Calculated properties

formula & space group & case & theory & remark & result \\
\hline
Sc6NiGa2 & P-62m & neutral Ga vacancy, 27-atom cell & DFT (PBEsol) & - & density of states within about 0.4 eV of the Fermi level 1.315 states/eV per atom; spin polarisation near the Fermi level 4.97 %; net spin moment of the cell 6.501 μB; largest spin moment on one atom 0.283 μB \\
TaCoAl5 intermetallic & P4/mmm & Cu-on-Co substitution, 1 in 4 & DFT-LDA & doubtful: it includes the strain energy of another functional's geometry & substitution energy 1.5 eV \\
indium aluminum antimonide (In3Al2Sb5) & R3m & (11-20) slab, 6.8 Å film & TASK & - & ionization potential 4.9 eV \\
HfTi2C2N (11-20) surface & P3m1 & 9.3 Å film & DFT (PBEsol) & - & density of states within about 0.2 eV of the Fermi level 0.365 states/eV per atom \\
Cu2Cr3SbSe8 & R-3m & neutral H interstitial defect, 28-atom cell & DFT (PBEsol) & - & largest shift of a host atom 0.254 Å \\
Ga3AlP2Sb2 & R3m & - & HSE06 hybrid DFT & doubtful: it includes the strain energy of another functional's geometry & energy of formation -0.3 eV per atom \\
MnFeCoNi intermetallic & I-4m2 & (100) slab, 3.5 Å film & MEAM (force field) & - & surface energy 1.9 J/m² \\
RbNaZnS2 & C2/c & - & HSE06 hybrid DFT & - & volume 26 Å³ per atom \\
Nb3Se12I & P4/mnc & - & PET-OMat-S (machine-learned potential) & - & shear modulus (Hill average) 7.28 GPa; Young's modulus (Hill average) 18.42 GPa; elastic constant C11 14.80 GPa; elastic constant C12 9.36 GPa; elastic constant C13 3.59 GPa; elastic constant C33 73.13 GPa \\
NiAlNO (101) surface & P4/nmm & 9.4 Å film & DFT-LDA & - & work function 4.4 eV \\
potassium aluminum hydride (K2AlH5) & P4/mmm & - & HSE06 hybrid DFT & - & calculated widest gap near the Fermi level 3.280 eV; calculated gap between filled and empty levels 3.280 eV \\
Cs2Fe4Sb3P & Amm2 & - & PET-OMat-S (machine-learned potential) & - & elastic Debye temperature 153.4 K \\